| compound | case | theory | remark | base-10 logarithm of the equilibrium fractional coverage of the intact adsorbate at 250 °C, without reactions |
|---|---|---|---|---|
| amorphous TiO2 with 4.1 OH per nm² | H2 adsorbed on a full inhibitor layer of trimethoxy(propyl)silane (bound by Si(nPr)(OMe)3 + H* → SiC5H13O2* + CH4O; 2.0 per nm²), 1.46 nm² cell, gas at 10 Pa | transition-state theory on rev-vdW-DF2//r²SCAN+rVV10 | r2SCAN+rVV10 missed its lab check on layers' densities and losses; one patch of a glass that a learned potential made | -9.4 |
| β-phase Si3N4(0001) covered by 6.0 OH and 6.0 NH per nm² | tricarbonyl(trimethylenemethane)ruthenium adsorbed on a full inhibitor layer of bis(dimethylamino)dimethylsilane (bound by SiMe2(NMe2)2 + H* → SiC4H12N* + C2H7N; 2.0 per nm²), less one molecule per cell,, 1.50 nm² supercell, gas pressure 10 Pa | transition-state theory on rev-vdW-DF2//r²SCAN+rVV10 | not checked against measurements; the slab has a lower form; with estimated vibrations | -8.3 |